DFT results

crystal, space group, system, theory, work function [eV]
D019 Co3Pt(10-10), -, -, r2SCAN, 4.96
TaVMo(211), "Imma, no. 74", -, r2SCAN, 4.18
HfWSi(101), "Pnma, no. 62", -, r2SCAN, 3.84
CuAuSn, I4/mmm, (114) surface, PBEsol, 4.60
La3Ni4Si4(013), "Immm, no. 71", no spin, r2SCAN, 2.90
YPt2Si(201), "Pnma, no. 62", -, r2SCAN, 4.07
TaCo2Al5(101), "I4/mmm, no. 139", no spin, r2SCAN, 4.56
CaSc4O6(131), "C2/m, no. 12", -, r2SCAN, 2.71
alpha-Ta2C(0001), "P-3m1, no. 164", -, r2SCAN, 4.95
Zr5Al3N, P63/mcm, (10-12) surface, r2SCAN, 4.01
BaCo5As3(001), "Cmcm, no. 63", -, r2SCAN, 2.34
Li3V2Sb4(10-10), "P6_3/mmc, no. 194", -, PBEsol, 2.99